Calculated properties

compound & space group & case & method & remark & Δρ$_⊥$/ρ$_0$ (orbital, averaged over three axes, Bλ = 100 T·nm) [%] & Δρ$_⊥$/ρ$_0$ (orbital, averaged over three axes, Bλ = 1000 T·nm) [%] & longitudinal orbital MR ratio [ρ(B) − ρ(0)]/ρ(0) at Bℓ = 100 T nm, three-axis mean [%] & longitudinal orbital MR ratio [ρ(B) − ρ(0)]/ρ(0) at Bℓ = 1000 T nm, three-axis mean [%] \\
\hline
tetragonal zirconium trialuminide & - & r2SCAN structure & PBEsol + Boltzmann transport with a constant mean free path & not checked against measurements & 1.2 & 42 & 0.57 & 20 \\
LuPtSn & P-62m & r2SCAN structure & HSE06 + Boltzmann transport with a constant mean free path & not checked against measurements & 0.32 & 14 & 0.11 & 3.8 \\
La$_3$Cu$_4$P$_4$O$_2$ & I4/mmm & r2SCAN structure & r2SCAN + Boltzmann transport with a constant mean free path & not checked against measurements & 1.2 & 46 & 0.38 & 6.7 \\
fcc iridium & Fm-3m & r2SCAN structure & r2SCAN + SOC + Boltzmann transport with a constant mean free path & not checked against measurements & 0.31 & 13 & 0.10 & 4.8 \\
LiPd$_2$Tl & I4/mmm & r2SCAN structure & r2SCAN + Boltzmann transport with a constant mean free path & not checked against measurements & 0.62 & 21 & 0.34 & 9.4 \\
Zr$_5$Rh$_2$In$_4$ & Pbam & r2SCAN structure, axes c < a < b & LAK + Boltzmann transport with a constant mean free path & not checked against measurements & 5.3 & 130 & 2.1 & 25 \\
Pd$_5$In$_3$ & Pbam & r2SCAN structure, axes c < a < b & r2SCAN + SOC + Boltzmann transport with a constant mean free path & not checked against measurements & 5.3 & 89 & 3.4 & 34 \\
HfRhSi & Pnma & r2SCAN structure, axes b < a < c & LAK + Boltzmann transport with a constant mean free path & not checked against measurements & 1.1 & 32 & 0.52 & 14 \\